Crystal	Symmetry	Method	ΔHf [eV atom⁻¹]	experimental value
Ta2MoHg	Fm-3m	LDA	0.27	-
RbNdCoSe3	Cmcm	PBE	-1.39	-
α-cristobalite SiO₂	-	PBEsol	-2.86	formation enthalpy -909.5 kJ/mol (α-cristobalite, 298 K)
rock-salt GeC	Fm-3m	rev-vdW-DF2	1.19	-